{"compound": "monoclinic Ge3Se2Te", "space_group": "P2_1/m", "system": "(010) surface plane, 4.0 Å film", "method": "HSE06", "conduction band minimum below the vacuum level [eV]": 3.5}
{"compound": "SrMg2As2", "space_group": "P-3m1", "system": "(11-20) surface, 4.4 Å film", "method": "vdW-DF-cx", "conduction band minimum below the vacuum level [eV]": 2.4}
{"compound": "Ba2MgF6", "system": "(100) film, about 8 Å thick (on the ordered crystal's own axes), with Br for the outermost F", "method": "PBEsol", "conduction band minimum below the vacuum level [eV]": 2.1}
{"compound": "InGeS3", "system": "two-dimensional crystal", "method": "PBEsol", "conduction band minimum below the vacuum level [eV]": 4.8}
{"compound": "hexagonal perovskite rubidium cobalt trichloride", "system": "(11-20) surface plane, 6.9 Å film", "method": "r2SCAN", "remark": "doubtful: the run may have ended in a false, metastable or unconverged electronic or spin state", "conduction band minimum below the vacuum level [eV]": 4.8}
{"compound": "trigonal Na2ThAs2", "space_group": "P-3m1", "system": "(10-11) surface plane, 17.2 Å film", "method": "PBEsol", "conduction band minimum below the vacuum level [eV]": 4.2}
{"compound": "Bi2Sb2S3Te3", "space_group": "P2/m", "system": "sheet, 3 layers", "method": "TASK", "conduction band minimum below the vacuum level [eV]": 4.4}
{"compound": "rhombohedral Ba2AuN", "space_group": "R-3m", "system": "(11-20) surface plane, 6.0 Å film", "method": "WC", "conduction band minimum below the vacuum level [eV]": 2.0}
{"compound": "trigonal phosphorus", "space_group": "P-3m1", "system": "two-dimensional crystal, 3 layers", "method": "HSEsol", "conduction band minimum below the vacuum level [eV]": 4.5}
{"compound": "orthorhombic Al3P2Sb", "space_group": "Imm2", "system": "(010) surface plane, 12.1 Å film", "method": "r2SCAN+D4", "conduction band minimum below the vacuum level [eV]": 4.3}
{"compound": "Pb4SSe2Te", "space_group": "R3m", "system": "(11-20) surface, 10.8 Å film", "method": "optPBE-vdW", "conduction band minimum below the vacuum level [eV]": 4.0}
{"compound": "orthorhombic rubidium permanganate", "space_group": "Pnma", "system": "(001) surface plane, 11.4 Å film", "method": "optPBE-vdW", "conduction band minimum below the vacuum level [eV]": 5.4}
{"compound": "orthorhombic BVO", "space_group": "Pbcn", "system": "(010) surface plane, 17.8 Å film", "method": "r2SCAN+rVV10", "conduction band minimum below the vacuum level [eV]": 4.9}
{"compound": "tetragonal Sr2SbBr", "space_group": "I4_1/amd", "system": "(101) surface plane, 11.6 Å film", "method": "r2SCAN+D4+SOC", "conduction band minimum below the vacuum level [eV]": 1.5}
{"compound": "SrAuP", "space_group": "Immm", "system": "(100) surface, 4.3 Å film", "method": "r2SCAN+SOC", "conduction band minimum below the vacuum level [eV]": 3.1}
{"compound": "ordered GaP0.5As0.5", "system": "thin film exposing the (010) face, about 14 Å thick ({11-20} on the underlying hexagonal axes), with N for the outermost As", "method": "LDA", "conduction band minimum below the vacuum level [eV]": 4.4}
{"compound": "orthorhombic Ba2CaF6", "space_group": "Immm", "system": "(010) surface plane, 5.9 Å film", "method": "PBEsol", "conduction band minimum below the vacuum level [eV]": 2.2}
{"compound": "orthorhombic potassium tin tribromide", "space_group": "Cmcm", "system": "(100) surface plane, 6.4 Å film", "method": "LDA", "conduction band minimum below the vacuum level [eV]": 3.4}
{"compound": "trigonal Cd3HgS2Te2", "space_group": "P3m1", "system": "(11-20) surface plane, 10.9 Å film", "method": "BEEF-vdW", "conduction band minimum below the vacuum level [eV]": 4.4}
{"compound": "Ge", "space_group": "P43212", "system": "(100) surface, 5.9 Å film, hydrogen-capped", "method": "r2SCAN", "conduction band minimum below the vacuum level [eV]": 3.7}
{"compound": "trigonal MgZn2O3", "space_group": "P-3m1", "system": "(11-20) surface plane, 4.5 Å film", "method": "HSE06", "conduction band minimum below the vacuum level [eV]": 4.0}
{"compound": "monoclinic Mg2CdO3", "space_group": "Cc", "system": "(010) surface plane, 10.1 Å film", "method": "HSE06", "conduction band minimum below the vacuum level [eV]": 3.1}
{"compound": "hexagonal strontia", "space_group": "P6_3/mmc", "system": "(10-11) surface plane, 14.9 Å film", "method": "HSE06", "conduction band minimum below the vacuum level [eV]": 2.2, "experiment": "SrO (Fm-3m): electron affinity = 1 eV"}
{"compound": "rhombohedral LiAuH2", "space_group": "R-3m", "system": "(11-20) surface plane, 4.7 Å film", "method": "rev-vdW-DF2", "conduction band minimum below the vacuum level [eV]": 3.7}